HSE06 with spin-orbit coupling run on ScHTeS (Cmc21) finished: overall share of the valence edge's spins on one axis in HSE06 = 100 %, valley splitting of the valence edge in HSE06 = 0.000 meV